DFT results

With HSE06 ΔSCF on r²SCAN geometries, we obtain for the H-Y pair (Hᵢ–Y(Ca)) in fluorite CaF₂ (charge 0, atom: Ca with 8 F at 2.34 to 2.40 Å, 2.7 Å from the defect) (remark: such values missed their lab check, which had only other elements) a binding-energy shift of the Ca 2p photoemission peak from its position in the defect-free material of -0.12 eV.
Calculations on Al on Y's site next to Ca on Y's site in cubic Y2O3 (Ia-3) (charge -1, on the Y site with 6 O at 2.25 to 2.33 Å, atom: Ca with 6 O at 2.28 to 2.57 Å, part of the defect) with PBEsol ΔSCF on r²SCAN geometries (remark: such values missed their lab check, which had only other elements) yield a Ca 2p XPS chemical shift vs. Ca on the Y site (q = -1) of 0.20 eV.
Calculations on the Cl-Ca pair (Cl(O)–Ca(Zr)) in monoclinic ZrO₂ (charge -1, on the O site with 3 Zr at 2.05 to 2.16 Å, atom: Ca with 6 O at 2.21 to 2.44 Å and 1 Cl at 2.66 Å, part of the defect) with HSE06 ΔSCF on r²SCAN geometries (remark: such values missed their lab check, which had only other elements) yield a Ca 2p XPS chemical shift vs. Ca on the Zr site (q = -2) of 0.53 eV.